Computed values

Calculations on the band of the bend of CH bonded to two C (the 6th highest in wavenumber of 6 such; 2 modes per cell) at the reacting site after the step RuCp2 → Ru(C5H5)* + C5H5* on bare Al(111) (1.1 nm² cell) with rev-vdW-DF2 (remark: such values missed their lab check in r2SCAN+rVV10; the product may have lower forms) yield an ω_harm (intensity-weighted mean) of 736 cm^-1. With HSE06, we obtain for C on O's site next to interstitial Ga in beta-Ga2O3 [C2/m] (in its lowest form at each charge) (remark: its two charges lie on unlike sites or axes; not checked against measurements) a (+3/+1) charge transition level above the VBM at -1.5% hydrostatic volume change of 1.980 eV, a (+3/+1) charge transition level above the VBM at +1.5% hydrostatic volume change of 1.979 eV, a defect level E(+3/+1) − Ev, (001) biaxial strain of -2% of 1.842 eV, a defect level E(+3/+1) − Ev, (001) biaxial strain of +2% of 2.028 eV, a CTL (+3/+1) referenced to the valence band edge at -1% strain, uniaxial loading along [100] of 1.984 eV and a CTL (+3/+1) referenced to the valence band edge at +1% strain, uniaxial loading along [100] of 1.975 eV.